{"formula": "gaseous RuOF4", "case": "name: tetrafluorooxoruthenium", "xc": "binary-encounter-Bethe (BEB) theory on Hartree-Fock orbitals with an ωB97M-V threshold", "remark": "not checked against measurements; its ionization threshold is unsure; Hartree-Fock's electronic state may differ from DFT's", "total electron-impact ionization cross section at 15 eV [Å²]": 0.101, "total electron-impact ionization cross section at 20 eV [Å²]": 0.627, "total electron-impact ionization cross section at 30 eV [Å²]": 3.06, "total electron-impact ionization cross section at 50 eV [Å²]": 6.04, "total electron-impact ionization cross section at 70 eV [Å²]": 7.41, "total electron-impact ionization cross section at 100 eV [Å²]": 8.19}
{"formula": "gaseous SnF2(OH)2", "case": "name: difluorodihydroxotin", "xc": "binary-encounter-Bethe (BEB) theory on Hartree-Fock orbitals with an ωB97M-V threshold", "remark": "not checked against measurements", "total electron-impact ionization cross section at 15 eV [Å²]": 0.229, "total electron-impact ionization cross section at 20 eV [Å²]": 1.33, "total electron-impact ionization cross section at 30 eV [Å²]": 3.92, "total electron-impact ionization cross section at 50 eV [Å²]": 6.60, "total electron-impact ionization cross section at 70 eV [Å²]": 7.67, "total electron-impact ionization cross section at 100 eV [Å²]": 8.07}
{"formula": "gaseous TiF4(NCMe)", "case": "name: (acetonitrile)tetrafluorotitanium", "xc": "binary-encounter-Bethe (BEB) theory on Hartree-Fock orbitals with an ωB97M-V threshold", "remark": "not checked against measurements; Hartree-Fock's electronic state may differ from DFT's", "total electron-impact ionization cross section at 15 eV [Å²]": 0.205, "total electron-impact ionization cross section at 20 eV [Å²]": 1.52, "total electron-impact ionization cross section at 30 eV [Å²]": 5.32, "total electron-impact ionization cross section at 50 eV [Å²]": 9.35, "total electron-impact ionization cross section at 70 eV [Å²]": 11.0, "total electron-impact ionization cross section at 100 eV [Å²]": 11.7}
{"formula": "gaseous CH2FCHF2", "case": "name: 1,1,2-trifluoroethane", "xc": "binary-encounter-Bethe (BEB) theory on Hartree-Fock orbitals with an ωB97M-V threshold", "remark": "not checked against measurements; its ionization threshold is unsure", "total electron-impact ionization cross section at 15 eV [Å²]": 0.128, "total electron-impact ionization cross section at 20 eV [Å²]": 0.760, "total electron-impact ionization cross section at 30 eV [Å²]": 2.82, "total electron-impact ionization cross section at 50 eV [Å²]": 5.30, "total electron-impact ionization cross section at 70 eV [Å²]": 6.36, "total electron-impact ionization cross section at 100 eV [Å²]": 6.84}
{"formula": "gaseous AlF3(CO)", "case": "name: carbonyltrifluoroaluminium", "xc": "binary-encounter-Bethe (BEB) theory on Hartree-Fock orbitals with an ωB97M-V threshold", "remark": "not checked against measurements; its ionization threshold is unsure", "total electron-impact ionization cross section at 15 eV [Å²]": 0.0283, "total electron-impact ionization cross section at 20 eV [Å²]": 0.588, "total electron-impact ionization cross section at 30 eV [Å²]": 2.88, "total electron-impact ionization cross section at 50 eV [Å²]": 5.46, "total electron-impact ionization cross section at 70 eV [Å²]": 6.60, "total electron-impact ionization cross section at 100 eV [Å²]": 7.14}
{"formula": "gaseous CHF3", "case": "name: trifluoromethane", "xc": "binary-encounter-Bethe (BEB) theory on Hartree-Fock orbitals with an ωB97M-V threshold", "remark": "not checked against measurements; its ionization threshold is unsure", "total electron-impact ionization cross section at 15 eV [Å²]": 0.0145, "total electron-impact ionization cross section at 20 eV [Å²]": 0.297, "total electron-impact ionization cross section at 30 eV [Å²]": 1.59, "total electron-impact ionization cross section at 50 eV [Å²]": 3.33, "total electron-impact ionization cross section at 70 eV [Å²]": 4.15, "total electron-impact ionization cross section at 100 eV [Å²]": 4.60}
{"formula": "gaseous MoF5Cl", "case": "name: chloropentafluoromolybdenum", "xc": "binary-encounter-Bethe (BEB) theory on Hartree-Fock orbitals with an ωB97M-V threshold", "remark": "not checked against measurements; Hartree-Fock's electronic state may differ from DFT's", "total electron-impact ionization cross section at 15 eV [Å²]": 0.329, "total electron-impact ionization cross section at 20 eV [Å²]": 1.35, "total electron-impact ionization cross section at 30 eV [Å²]": 4.50, "total electron-impact ionization cross section at 50 eV [Å²]": 8.08, "total electron-impact ionization cross section at 70 eV [Å²]": 9.59, "total electron-impact ionization cross section at 100 eV [Å²]": 10.3}
{"formula": "gaseous AsOF2", "case": "name: difluorooxoarsenic", "xc": "binary-encounter-Bethe (BEB) theory on Hartree-Fock orbitals with an ωB97M-V threshold", "remark": "not checked against measurements; its ionization threshold is unsure", "total electron-impact ionization cross section at 15 eV [Å²]": 0.222, "total electron-impact ionization cross section at 20 eV [Å²]": 0.822, "total electron-impact ionization cross section at 30 eV [Å²]": 2.61, "total electron-impact ionization cross section at 50 eV [Å²]": 4.54, "total electron-impact ionization cross section at 70 eV [Å²]": 5.34, "total electron-impact ionization cross section at 100 eV [Å²]": 5.67}
{"formula": "gaseous CF3CF2CHF2", "case": "name: 1,1,1,2,2,3,3-heptafluoropropane", "xc": "binary-encounter-Bethe (BEB) theory on Hartree-Fock orbitals with an ωB97M-V threshold", "remark": "not checked against measurements; its ionization threshold is unsure", "total electron-impact ionization cross section at 15 eV [Å²]": 0.0913, "total electron-impact ionization cross section at 20 eV [Å²]": 0.543, "total electron-impact ionization cross section at 30 eV [Å²]": 3.39, "total electron-impact ionization cross section at 50 eV [Å²]": 7.39, "total electron-impact ionization cross section at 70 eV [Å²]": 9.34, "total electron-impact ionization cross section at 100 eV [Å²]": 10.4}
{"formula": "gaseous WOF4", "case": "name: tetrafluorooxotungsten", "xc": "binary-encounter-Bethe (BEB) theory on Hartree-Fock orbitals with an ωB97M-V threshold", "remark": "not checked against measurements; Hartree-Fock's electronic state may differ from DFT's", "total electron-impact ionization cross section at 15 eV [Å²]": 0.0662, "total electron-impact ionization cross section at 20 eV [Å²]": 0.644, "total electron-impact ionization cross section at 30 eV [Å²]": 3.09, "total electron-impact ionization cross section at 50 eV [Å²]": 5.95, "total electron-impact ionization cross section at 70 eV [Å²]": 7.28, "total electron-impact ionization cross section at 100 eV [Å²]": 8.01}
{"formula": "gaseous ZrF2(OH)2", "case": "name: difluorodihydroxozirconium", "xc": "binary-encounter-Bethe (BEB) theory on Hartree-Fock orbitals with an ωB97M-V threshold", "remark": "not checked against measurements; Hartree-Fock's electronic state may differ from DFT's", "total electron-impact ionization cross section at 15 eV [Å²]": 0.236, "total electron-impact ionization cross section at 20 eV [Å²]": 1.49, "total electron-impact ionization cross section at 30 eV [Å²]": 4.19, "total electron-impact ionization cross section at 50 eV [Å²]": 6.97, "total electron-impact ionization cross section at 70 eV [Å²]": 8.18, "total electron-impact ionization cross section at 100 eV [Å²]": 8.71}
{"formula": "gaseous Si2F6", "case": "name: hexafluorodisilane", "xc": "binary-encounter-Bethe (BEB) theory on Hartree-Fock orbitals with an ωB97M-V threshold", "remark": "not checked against measurements", "total electron-impact ionization cross section at 15 eV [Å²]": 0.123, "total electron-impact ionization cross section at 20 eV [Å²]": 0.561, "total electron-impact ionization cross section at 30 eV [Å²]": 3.36, "total electron-impact ionization cross section at 50 eV [Å²]": 6.79, "total electron-impact ionization cross section at 70 eV [Å²]": 8.37, "total electron-impact ionization cross section at 100 eV [Å²]": 9.19}
{"formula": "gaseous TaF3Cl2", "case": "name: dichlorotrifluorotantalum", "xc": "binary-encounter-Bethe (BEB) theory on Hartree-Fock orbitals with an ωB97M-V threshold", "remark": "not checked against measurements; Hartree-Fock's electronic state may differ from DFT's", "total electron-impact ionization cross section at 15 eV [Å²]": 0.476, "total electron-impact ionization cross section at 20 eV [Å²]": 2.40, "total electron-impact ionization cross section at 30 eV [Å²]": 6.18, "total electron-impact ionization cross section at 50 eV [Å²]": 9.82, "total electron-impact ionization cross section at 70 eV [Å²]": 11.1, "total electron-impact ionization cross section at 100 eV [Å²]": 11.4}
{"formula": "gaseous SiHF2Cl", "case": "name: chlorodifluorosilane", "xc": "binary-encounter-Bethe (BEB) theory on Hartree-Fock orbitals with an ωB97M-V threshold", "remark": "not checked against measurements", "total electron-impact ionization cross section at 15 eV [Å²]": 0.303, "total electron-impact ionization cross section at 20 eV [Å²]": 1.47, "total electron-impact ionization cross section at 30 eV [Å²]": 3.88, "total electron-impact ionization cross section at 50 eV [Å²]": 6.21, "total electron-impact ionization cross section at 70 eV [Å²]": 6.98, "total electron-impact ionization cross section at 100 eV [Å²]": 7.13}
{"formula": "gaseous IrF6", "case": "name: iridium hexafluoride", "xc": "binary-encounter-Bethe (BEB) theory on Hartree-Fock orbitals with an ωB97M-V threshold", "remark": "not checked against measurements; its ionization threshold is unsure; Hartree-Fock's electronic state may differ from DFT's", "total electron-impact ionization cross section at 15 eV [Å²]": 0.119, "total electron-impact ionization cross section at 20 eV [Å²]": 0.699, "total electron-impact ionization cross section at 30 eV [Å²]": 3.30, "total electron-impact ionization cross section at 50 eV [Å²]": 6.70, "total electron-impact ionization cross section at 70 eV [Å²]": 8.31, "total electron-impact ionization cross section at 100 eV [Å²]": 9.24}
{"formula": "gaseous HfHF3", "case": "name: trifluorohydridohafnium", "xc": "binary-encounter-Bethe (BEB) theory on Hartree-Fock orbitals with an ωB97M-V threshold", "remark": "not checked against measurements; Hartree-Fock's electronic state may differ from DFT's", "total electron-impact ionization cross section at 15 eV [Å²]": 0.313, "total electron-impact ionization cross section at 20 eV [Å²]": 1.10, "total electron-impact ionization cross section at 30 eV [Å²]": 3.14, "total electron-impact ionization cross section at 50 eV [Å²]": 5.15, "total electron-impact ionization cross section at 70 eV [Å²]": 6.04, "total electron-impact ionization cross section at 100 eV [Å²]": 6.43}
{"formula": "gaseous OsF6", "case": "name: osmium hexafluoride", "xc": "binary-encounter-Bethe (BEB) theory on Hartree-Fock orbitals with an ωB97M-V threshold", "remark": "not checked against measurements; its ionization threshold is unsure; Hartree-Fock's electronic state may differ from DFT's", "total electron-impact ionization cross section at 15 eV [Å²]": 0.0857, "total electron-impact ionization cross section at 20 eV [Å²]": 0.426, "total electron-impact ionization cross section at 30 eV [Å²]": 2.90, "total electron-impact ionization cross section at 50 eV [Å²]": 6.18, "total electron-impact ionization cross section at 70 eV [Å²]": 7.76, "total electron-impact ionization cross section at 100 eV [Å²]": 8.70}
{"formula": "gaseous TiH2F2", "case": "name: difluorodihydridotitanium", "xc": "binary-encounter-Bethe (BEB) theory on Hartree-Fock orbitals with an ωB97M-V threshold", "remark": "not checked against measurements; Hartree-Fock's electronic state may differ from DFT's", "total electron-impact ionization cross section at 15 eV [Å²]": 0.367, "total electron-impact ionization cross section at 20 eV [Å²]": 1.26, "total electron-impact ionization cross section at 30 eV [Å²]": 3.11, "total electron-impact ionization cross section at 50 eV [Å²]": 4.78, "total electron-impact ionization cross section at 70 eV [Å²]": 5.42, "total electron-impact ionization cross section at 100 eV [Å²]": 5.65}
{"formula": "gaseous SnF4(NH3)", "case": "name: amminetetrafluorotin", "xc": "binary-encounter-Bethe (BEB) theory on Hartree-Fock orbitals with an ωB97M-V threshold", "remark": "not checked against measurements", "total electron-impact ionization cross section at 15 eV [Å²]": 0.0771, "total electron-impact ionization cross section at 20 eV [Å²]": 0.965, "total electron-impact ionization cross section at 30 eV [Å²]": 3.86, "total electron-impact ionization cross section at 50 eV [Å²]": 7.04, "total electron-impact ionization cross section at 70 eV [Å²]": 8.38, "total electron-impact ionization cross section at 100 eV [Å²]": 8.98}
{"formula": "gaseous C5F12", "case": "name: perfluoropentane", "xc": "binary-encounter-Bethe (BEB) theory on Hartree-Fock orbitals with an ωB97M-V threshold", "remark": "not checked against measurements; its ionization threshold is unsure", "total electron-impact ionization cross section at 15 eV [Å²]": 0.105, "total electron-impact ionization cross section at 20 eV [Å²]": 0.621, "total electron-impact ionization cross section at 30 eV [Å²]": 4.99, "total electron-impact ionization cross section at 50 eV [Å²]": 11.4, "total electron-impact ionization cross section at 70 eV [Å²]": 14.7, "total electron-impact ionization cross section at 100 eV [Å²]": 16.5}
{"formula": "gaseous SiEtF3", "case": "name: ethyltrifluorosilane", "xc": "binary-encounter-Bethe (BEB) theory on Hartree-Fock orbitals with an ωB97M-V threshold", "remark": "not checked against measurements", "total electron-impact ionization cross section at 15 eV [Å²]": 0.315, "total electron-impact ionization cross section at 20 eV [Å²]": 1.63, "total electron-impact ionization cross section at 30 eV [Å²]": 4.88, "total electron-impact ionization cross section at 50 eV [Å²]": 8.24, "total electron-impact ionization cross section at 70 eV [Å²]": 9.44, "total electron-impact ionization cross section at 100 eV [Å²]": 9.78}
{"formula": "gaseous FSO3H", "case": "name: fluorosulfonic acid", "xc": "binary-encounter-Bethe (BEB) theory on Hartree-Fock orbitals with an ωB97M-V threshold", "remark": "not checked against measurements", "total electron-impact ionization cross section at 15 eV [Å²]": 0.100, "total electron-impact ionization cross section at 20 eV [Å²]": 0.842, "total electron-impact ionization cross section at 30 eV [Å²]": 2.93, "total electron-impact ionization cross section at 50 eV [Å²]": 5.39, "total electron-impact ionization cross section at 70 eV [Å²]": 6.46, "total electron-impact ionization cross section at 100 eV [Å²]": 6.93}
{"formula": "gaseous InF3(NCMe)", "case": "name: (acetonitrile)trifluoroindium", "xc": "binary-encounter-Bethe (BEB) theory on Hartree-Fock orbitals with an ωB97M-V threshold", "remark": "not checked against measurements; its ionization threshold is unsure", "total electron-impact ionization cross section at 15 eV [Å²]": 0.199, "total electron-impact ionization cross section at 20 eV [Å²]": 1.85, "total electron-impact ionization cross section at 30 eV [Å²]": 5.38, "total electron-impact ionization cross section at 50 eV [Å²]": 9.44, "total electron-impact ionization cross section at 70 eV [Å²]": 11.1, "total electron-impact ionization cross section at 100 eV [Å²]": 11.7}
{"formula": "gaseous NbF4Cl", "case": "name: chlorotetrafluoroniobium", "xc": "binary-encounter-Bethe (BEB) theory on Hartree-Fock orbitals with an ωB97M-V threshold", "remark": "not checked against measurements; Hartree-Fock's electronic state may differ from DFT's", "total electron-impact ionization cross section at 15 eV [Å²]": 0.183, "total electron-impact ionization cross section at 20 eV [Å²]": 1.24, "total electron-impact ionization cross section at 30 eV [Å²]": 4.23, "total electron-impact ionization cross section at 50 eV [Å²]": 7.41, "total electron-impact ionization cross section at 70 eV [Å²]": 8.74, "total electron-impact ionization cross section at 100 eV [Å²]": 9.33}